Relaxed structures from a DFT study of interstitial Zr at the perfect screw dislocation in Si (Fd-3m)

They can include metastable forms and reference structures, such as a clean host or a free molecule. Learned potentials proposed many of the starting structures, and made any amorphous part.

The defect in the dipole's cell (Si576Zr, charge +1, net moment 1 μB), relaxed in r2SCAN:
577
Lattice="20.3435 -18.8596 1.9249 19.8426 18.8596 -1.9245 0 0 15.3992" pbc="T T T"
Si 28.877 9.835 -0.906
Si 26.641 6.732 -0.668
Si 13.28 8.963 -0.702
Si 26.647 9.082 -0.69
Si 13.276 6.608 -0.631
Si 15.502 9.761 -0.561
Si 24.408 13.015 -0.564
Si 17.761 5.872 -0.457
Si 24.427 5.926 -0.487
Si 19.97 9.037 -0.49
Si 22.19 9.846 -0.518
Si 15.505 12.116 -0.544
Si 22.187 12.204 -0.485
Si 17.72 12.928 -0.465
Si 24.433 3.571 -0.358
Si 19.977 6.681 -0.435
Si 17.703 15.284 -0.357
Si 22.225 2.761 -0.278
Si 17.789 3.519 -0.312
Si 19.914 16.099 -0.32
Si 19.852 18.451 -0.089
Si 13.57 -0.451 0.048
Si 26.679 -0.373 0.044
Si 15.735 0.363 -0.027
Si 34.626 3.539 -0.023
Si 5.598 0.446 0.066
Si 30.93 3.662 0.137
Si 5.489 2.789 0.338
Si 24.644 -3.507 0.398
Si 13.502 -2.809 0.361
Si 28.805 0.515 0.354
Si 26.866 -2.701 0.539
Si 11.316 -3.696 0.648
Si 7.721 3.512 0.594
Si 11.3 -6.014 0.73
Si 7.71 5.886 0.691
Si 29.133 -6.671 0.825
Si 9.925 6.654 1.041
Si 29.949 6.827 1.037
Si 9.922 9.018 0.959
Si 29.979 9.149 1.019
Si 9.047 -6.668 1.065
Si 31.347 -5.902 1.154
Si 31.308 -3.521 1.226
Si 12.157 9.765 1.175
Si 12.206 2.678 1.344
Si 14.409 5.842 1.341
Si 27.72 6.034 1.272
Si 25.535 9.862 1.275
Si 25.54 12.225 1.315
Si 14.371 12.924 1.349
Si 33.552 -2.848 1.432
Si 6.763 -2.656 1.377
Si 27.57 3.712 1.414
Si 16.632 6.638 1.441
Si 23.313 6.71 1.443
Si 16.627 8.993 1.38
Si 23.312 9.067 1.394
Si 18.845 9.802 1.431
Si 4.545 -3.482 1.491
Si 14.426 3.485 1.492
Si 21.097 5.901 1.501
Si 18.84 12.157 1.455
Si 21.056 12.966 1.458
Si 10.288 -0.546 1.598
Si 33.455 -0.517 1.599
Si 18.912 2.731 1.647
Si 25.442 2.79 1.622
Si 21.12 3.545 1.638
Si 21.034 15.32 1.578
Si 35.71 0.338 1.788
Zr 33.058 2.017 1.778
Si 23.327 -0.391 1.936
Si 2.198 0.416 1.878
Si 12.407 0.356 1.882
Si 18.988 0.382 1.911
Si 25.49 0.426 1.873
Si 16.781 -0.431 1.957
Si 6.681 -0.332 2.013
Si 19.182 -16.136 2.117
Si 35.613 2.705 2.051
Si 21.386 -15.305 2.172
Si 21.273 -3.544 2.21
Si 16.832 -2.783 2.186
Si 21.348 -12.95 2.312
Si 16.901 -12.208 2.348
Si 19.085 -6.698 2.334
Si 21.304 -5.896 2.345
Si 14.619 -3.583 2.291
Si 23.483 -2.731 2.259
Si 4.367 3.578 2.264
Si 14.679 -13.007 2.442
Si 23.567 -12.146 2.392
Si 16.875 -9.851 2.417
Si 23.563 -9.789 2.43
Si 19.098 -9.053 2.371
Si 14.63 -5.936 2.422
Si 25.787 -6.627 2.507
Si 10.153 -2.766 2.515
Si 12.397 -9.069 2.643
Si 25.783 -8.982 2.568
Si 12.414 -6.723 2.643
Si 28.034 -3.49 2.58
Si 8.821 2.872 2.64
Si 30.894 3.699 2.636
Si 28.024 -5.86 2.693
Si 8.715 0.568 2.92
Si 28.78 0.58 2.867
Si 31.1 6.014 2.882
Si 11.059 5.85 3.034
Si 28.856 9.902 2.99
Si 32.499 -6.741 3.08
Si 7.928 -5.853 3.058
Si 13.276 8.997 3.149
Si 7.944 -3.486 3.156
Si 30.244 -2.756 3.196
Si 28.756 2.888 3.227
Si 11.067 3.485 3.176
Si 13.284 6.635 3.223
Si 26.623 6.754 3.239
Si 26.637 9.108 3.198
Si 15.502 9.78 3.277
Si 22.189 9.838 3.33
Si 15.495 12.138 3.286
Si 24.407 13.004 3.276
Si 34.701 -3.568 3.382
Si 17.757 5.862 3.39
Si 24.411 5.943 3.381
Si 19.974 6.674 3.413
Si 19.97 9.03 3.356
Si 22.187 12.195 3.36
Si 17.714 12.943 3.375
Si 36.915 -2.771 3.49
Si 3.399 -2.718 3.469
Si 15.566 2.697 3.476
Si 17.782 3.508 3.536
Si 24.385 3.589 3.541
Si 17.696 15.302 3.481
Si 19.909 16.108 3.526
Si 22.198 2.765 3.607
Si 36.857 -0.414 3.708
Si 3.248 -0.378 3.791
Si 26.752 -0.339 3.752
Si 15.608 0.356 3.832
Si 22.283 0.413 3.849
Si 39.072 0.385 3.777
Si 19.84 18.459 3.772
Si 13.382 -0.456 3.931
Si 20.096 -0.407 3.868
Si 5.412 0.439 3.88
Si 32.442 0.46 3.929
Si 18.007 -15.319 4.039
Si 22.503 -16.095 4.07
Si 17.948 -3.57 4.127
Si 20.159 -2.758 4.107
Si 30.365 -0.539 4.148
Si 34.404 3.52 4.128
Si 20.226 -12.179 4.248
Si 24.63 -3.491 4.245
Si 13.491 -2.798 4.21
Si 5.485 2.797 4.184
Si 17.995 -12.968 4.26
Si 24.688 -12.929 4.319
Si 20.214 -9.822 4.298
Si 22.439 -9.019 4.341
Si 15.751 -6.721 4.333
Si 22.433 -6.66 4.294
Si 17.97 -5.924 4.254
Si 13.522 -12.23 4.436
Si 15.751 -9.078 4.361
Si 24.656 -5.853 4.39
Si 26.849 -2.669 4.365
Si 26.91 -12.148 4.493
Si 13.529 -9.874 4.508
Si 26.909 -9.794 4.508
Si 11.257 -3.513 4.464
Si 32.171 2.726 4.468
Si 7.666 3.688 4.478
Si 11.259 -5.884 4.571
Si 7.671 6.006 4.555
Si 29.143 -6.684 4.68
Si 29.138 -9.042 4.754
Si 9.928 9.024 4.809
Si 9.033 -6.612 4.949
Si 9.923 6.667 4.885
Si 29.97 6.752 4.851
Si 29.994 9.094 4.851
Si 31.395 -6.015 4.994
Si 12.158 9.773 5.05
Si 31.403 -3.693 5.058
Si 27.767 5.924 5.117
Si 25.515 9.892 5.139
Si 6.775 -2.692 5.199
Si 12.22 2.65 5.223
Si 14.41 5.831 5.188
Si 16.628 8.993 5.218
Si 25.522 12.244 5.179
Si 14.383 12.903 5.205
Si 4.554 -3.5 5.328
Si 33.586 -2.793 5.312
Si 14.438 3.469 5.347
Si 27.729 3.551 5.252
Si 16.633 6.635 5.287
Si 23.3 6.719 5.307
Si 23.302 9.075 5.254
Si 18.848 9.802 5.275
Si 18.844 12.16 5.293
Si 21.064 12.97 5.302
Si 8.697 0.534 5.439
Si 21.087 5.907 5.357
Si 21.046 15.327 5.416
Si 18.895 2.734 5.506
Si 25.524 2.792 5.456
Si 21.098 3.553 5.508
Si 6.577 -0.368 5.715
Si 33.672 -0.433 5.661
Si 18.967 0.382 5.742
Si 25.669 0.445 5.694
Si 35.834 0.366 5.696
Si 16.778 -0.434 5.762
Si 23.45 -0.376 5.78
Si 2.203 0.416 5.767
Si 19.125 -16.126 5.948
Si 12.305 0.326 5.878
Si 21.354 -15.311 5.993
Si 16.824 -2.784 6.028
Si 35.628 2.704 5.964
Si 14.613 -3.589 6.137
Si 21.283 -3.533 6.065
Si 23.499 -2.719 6.117
Si 4.362 3.575 6.103
Si 21.349 -12.958 6.159
Si 16.86 -12.211 6.215
Si 23.57 -12.156 6.24
Si 19.09 -9.053 6.225
Si 19.087 -6.695 6.188
Si 21.307 -5.889 6.197
Si 14.625 -12.992 6.325
Si 16.864 -9.852 6.272
Si 23.561 -9.8 6.278
Si 25.781 -6.656 6.35
Si 14.629 -5.942 6.264
Si 8.831 2.756 6.344
Si 25.788 -9.018 6.411
Si 12.405 -6.717 6.445
Si 28.002 -3.505 6.4
Si 12.397 -9.072 6.465
Si 28.006 -5.871 6.534
Si 10.163 -2.875 6.512
Si 31.045 3.593 6.531
Si 30.353 -0.577 6.659
Si 31.117 5.936 6.687
Si 10.268 -0.57 6.781
Si 28.876 9.849 6.832
Si 7.906 -5.833 6.939
Si 30.252 -2.888 6.909
Si 11.042 5.845 6.876
Si 32.502 -6.733 6.974
Si 7.912 -3.475 7.05
Si 11.034 3.478 6.997
Si 26.637 6.746 7.043
Si 13.282 8.961 6.993
Si 26.644 9.094 7.02
Si 13.278 6.607 7.066
Si 15.506 9.756 7.124
Si 15.513 12.108 7.129
Si 24.406 13.018 7.144
Si 34.72 -3.604 7.221
Si 28.874 2.794 7.165
Si 17.761 5.875 7.245
Si 24.427 5.934 7.223
Si 19.969 9.039 7.211
Si 22.189 9.848 7.19
Si 22.184 12.206 7.217
Si 17.726 12.921 7.223
Si 36.929 -2.79 7.35
Si 3.42 -2.719 7.308
Si 15.58 2.706 7.341
Si 19.978 6.683 7.272
Si 17.717 15.275 7.324
Si 22.23 2.767 7.447
Si 17.789 3.521 7.4
Si 24.438 3.579 7.38
Si 19.925 16.097 7.369
Si 32.4 0.324 7.516
Si 3.383 -0.375 7.644
Si 36.903 -0.44 7.596
Si 39.086 0.384 7.649
Si 19.879 18.449 7.594
Si 20.079 -0.404 7.697
Si 26.661 -0.366 7.728
Si 15.736 0.364 7.676
Si 22.284 0.413 7.658
Si 13.572 -0.451 7.751
Si 5.606 0.441 7.76
Si 22.492 -16.09 7.901
Si 18.008 -15.332 7.903
Si 17.941 -3.563 7.974
Si 20.152 -2.754 7.953
Si 28.78 0.549 7.996
Si 5.496 2.786 8.023
Si 34.525 3.481 7.981
Si 18.005 -12.982 8.1
Si 20.225 -12.178 8.09
Si 20.217 -9.823 8.144
Si 22.434 -6.663 8.143
Si 17.964 -5.918 8.104
Si 24.641 -3.505 8.095
Si 13.504 -2.808 8.063
Si 24.69 -12.93 8.175
Si 15.747 -9.072 8.217
Si 22.44 -9.02 8.187
Si 15.744 -6.716 8.186
Si 24.657 -5.864 8.235
Si 26.862 -2.696 8.234
Si 32.314 2.646 8.219
Si 13.512 -12.199 8.309
Si 7.724 3.509 8.285
Si 26.904 -12.13 8.39
Si 13.517 -9.841 8.368
Si 26.905 -9.781 8.384
Si 11.302 -6.013 8.437
Si 11.318 -3.694 8.351
Si 7.711 5.882 8.387
Si 29.14 -6.678 8.523
Si 29.141 -9.04 8.604
Si 9.924 6.649 8.739
Si 30.011 6.69 8.698
Si 9.922 9.011 8.657
Si 30.02 9.047 8.705
Si 9.047 -6.658 8.79
Si 31.359 -5.92 8.855
Si 31.361 -3.55 8.933
Si 12.158 9.75 8.875
Si 12.202 2.678 9.046
Si 14.406 5.843 9.042
Si 27.758 6.018 8.952
Si 25.541 9.859 8.989
Si 25.54 12.223 9.024
Si 14.393 12.863 9.04
Si 33.604 -2.851 9.147
Si 6.762 -2.659 9.088
Si 27.768 3.701 9.068
Si 16.628 6.641 9.14
Si 16.623 8.996 9.076
Si 23.315 9.068 9.103
Si 18.842 9.802 9.13
Si 4.542 -3.48 9.195
Si 14.42 3.486 9.194
Si 21.105 5.903 9.209
Si 23.324 6.71 9.157
Si 18.838 12.156 9.153
Si 21.053 12.967 9.159
Si 10.286 -0.546 9.302
Si 25.58 2.797 9.302
Si 21.031 15.32 9.278
Si 33.531 -0.517 9.391
Si 18.921 2.735 9.36
Si 21.135 3.548 9.361
Si 35.742 0.339 9.515
Si 23.339 -0.381 9.637
Si 2.219 0.416 9.567
Si 12.405 0.355 9.584
Si 18.99 0.385 9.617
Si 25.506 0.434 9.573
Si 16.783 -0.43 9.661
Si 6.678 -0.334 9.717
Si 19.186 -16.121 9.775
Si 21.389 -15.3 9.836
Si 35.767 2.692 9.773
Si 21.277 -3.54 9.909
Si 16.832 -2.783 9.888
Si 4.38 3.578 9.946
Si 21.349 -12.948 10.005
Si 19.086 -6.699 10.034
Si 21.305 -5.894 10.044
Si 14.619 -3.586 9.994
Si 23.488 -2.725 9.957
Si 16.88 -12.216 10.056
Si 23.567 -12.145 10.087
Si 16.873 -9.858 10.119
Si 23.563 -9.789 10.126
Si 19.095 -9.055 10.072
Si 14.63 -5.94 10.125
Si 14.658 -13.021 10.157
Si 25.787 -6.63 10.204
Si 10.151 -2.767 10.218
Si 25.783 -8.984 10.265
Si 12.414 -6.732 10.348
Si 28.037 -3.501 10.268
Si 8.812 2.871 10.34
Si 12.409 -9.079 10.35
Si 28.024 -5.869 10.387
Si 31.211 3.458 10.391
Si 28.803 0.565 10.504
Si 31.176 5.825 10.534
Si 8.711 0.567 10.624
Si 11.056 5.848 10.735
Si 28.902 9.808 10.693
Si 32.506 -6.761 10.78
Si 7.932 -5.863 10.781
Si 7.945 -3.491 10.871
Si 30.256 -2.789 10.871
Si 28.957 2.854 10.896
Si 11.058 3.483 10.877
Si 13.28 6.631 10.925
Si 26.67 6.72 10.938
Si 13.273 8.992 10.853
Si 26.661 9.077 10.897
Si 34.748 -3.658 11.049
Si 15.502 9.766 10.986
Si 22.185 9.84 11.032
Si 15.501 12.118 10.997
Si 24.402 13.005 10.979
Si 17.753 5.866 11.092
Si 24.448 5.929 11.083
Si 19.972 6.676 11.115
Si 19.966 9.032 11.058
Si 22.183 12.197 11.063
Si 17.717 12.925 11.082
Si 36.947 -2.816 11.184
Si 3.395 -2.716 11.172
Si 15.56 2.697 11.176
Si 17.774 3.51 11.236
Si 24.494 3.575 11.237
Si 17.701 15.279 11.188
Si 19.909 16.099 11.233
Si 22.27 2.766 11.307
Si 36.93 -0.464 11.377
Si 26.78 -0.342 11.437
Si 32.579 0.233 11.408
Si 3.247 -0.375 11.494
Si 15.604 0.355 11.533
Si 39.124 0.372 11.468
Si 19.845 18.448 11.483
Si 13.379 -0.459 11.632
Si 20.107 -0.402 11.57
Si 5.409 0.441 11.583
Si 22.3 0.415 11.554
Si 22.523 -16.093 11.736
Si 18.11 -15.337 11.733
Si 30.406 -0.563 11.748
Si 34.729 3.491 11.744
Si 17.952 -3.568 11.827
Si 20.164 -2.754 11.807
Si 18.017 -12.986 11.949
Si 20.234 -12.174 11.944
Si 24.636 -3.489 11.939
Si 13.488 -2.803 11.911
Si 5.473 2.799 11.885
Si 24.69 -12.93 12.012
Si 20.222 -9.818 11.996
Si 22.444 -9.015 12.038
Si 15.754 -6.725 12.035
Si 22.437 -6.657 11.992
Si 17.972 -5.923 11.955
Si 32.635 2.518 11.994
Si 13.544 -12.243 12.148
Si 15.757 -9.082 12.065
Si 24.66 -5.851 12.086
Si 26.857 -2.672 12.052
Si 26.911 -12.15 12.19
Si 13.54 -9.888 12.219
Si 26.907 -9.797 12.205
Si 11.255 -3.522 12.165
Si 7.657 3.687 12.179
Si 11.261 -5.896 12.272
Si 7.667 6.005 12.255
Si 29.139 -6.694 12.376
Si 29.135 -9.05 12.452
Si 9.923 9.022 12.51
Si 9.054 -6.676 12.65
Si 30.057 6.558 12.586
Si 9.919 6.665 12.586
Si 30.04 8.96 12.561
Si 31.391 -6.036 12.689
Si 31.404 -3.719 12.744
Si 27.81 5.88 12.827
Si 12.153 9.77 12.754
Si 25.523 9.879 12.827
Si 6.769 -2.687 12.902
Si 12.212 2.649 12.923
Si 14.406 5.83 12.89
Si 16.624 8.993 12.929
Si 23.307 9.069 12.946
Si 25.526 12.233 12.871
Si 14.383 12.875 12.923
Si 4.549 -3.498 13.032
Si 33.635 -2.941 12.974
Si 14.431 3.468 13.046
Si 27.904 3.515 12.97
Si 16.628 6.636 12.991
Si 23.31 6.712 12.995
Si 18.845 9.802 12.98
Si 18.841 12.159 13.004
Si 21.06 12.97 13.007
Si 8.692 0.535 13.143
Si 21.093 5.905 13.051
Si 21.041 15.326 13.126
Si 33.768 -0.625 13.187
Si 18.901 2.732 13.192
Si 25.644 2.78 13.168
Si 21.11 3.549 13.184
Si 35.885 0.315 13.34
Si 6.571 -0.363 13.421
Si 18.968 0.381 13.438
Si 25.709 0.433 13.395
Si 16.778 -0.437 13.46
Si 23.474 -0.374 13.48
Si 2.204 0.414 13.477
Si 19.246 -16.134 13.615
Si 12.301 0.326 13.576
Si 35.886 2.674 13.574
Si 21.432 -15.31 13.684
Si 16.822 -2.787 13.727
Si 14.611 -3.596 13.836
Si 21.292 -3.529 13.763
Si 23.51 -2.717 13.816
Si 4.363 3.576 13.818
Si 21.365 -12.956 13.852
Si 16.889 -12.21 13.91
Si 23.58 -12.151 13.937
Si 19.102 -9.047 13.924
Si 19.093 -6.691 13.888
Si 21.314 -5.885 13.896
Si 14.672 -13.029 14.02
Si 16.88 -9.852 13.973
Si 23.567 -9.796 13.976
Si 25.782 -6.654 14.049
Si 14.627 -5.951 13.964
Si 8.822 2.758 14.047
Si 25.792 -9.016 14.109
Si 12.402 -6.732 14.146
Si 27.996 -3.504 14.089
Si 12.401 -9.091 14.164
Si 28.005 -5.871 14.23
Si 10.161 -2.877 14.208
Si 30.309 -0.564 14.253
Si 32.616 2.494 14.445
Si 10.266 -0.572 14.479
Si 7.91 -5.847 14.617
Si 30.242 -2.871 14.572
Si 11.04 5.845 14.577
Si 31.13 5.878 14.592
Si 32.494 -6.736 14.679
Si 7.913 -3.484 14.738
Si 11.029 3.479 14.699
Si 34.724 -3.639 14.935
Si 32.442 0.166 14.913
Si 3.414 -2.718 15.013
Si 15.579 2.704 15.033
Si 36.925 -2.811 15.055
Si 28.808 2.781 15.065
Si 36.883 -0.462 15.281
Si 3.375 -0.374 15.356
Si 20.08 -0.407 15.392
Si 22.287 0.409 15.35
Si 39.067 0.371 15.357
Si 22.498 -16.093 15.624
Si 18.188 -15.33 15.576
Si 17.94 -3.566 15.672
Si 20.153 -2.757 15.65
Si 18.038 -12.983 15.792
Si 20.248 -12.171 15.788
Si 20.228 -9.817 15.844
Si 22.437 -6.661 15.843
Si 17.963 -5.922 15.803
Si 24.689 -12.928 15.878
Si 15.745 -9.082 15.914
Si 22.448 -9.016 15.887
Si 15.742 -6.724 15.885
Si 24.659 -5.864 15.935
Si 13.507 -12.232 16.01
Si 26.904 -12.128 16.092
Si 13.512 -9.86 16.064
Si 26.904 -9.778 16.085
Si 29.139 -9.035 16.305
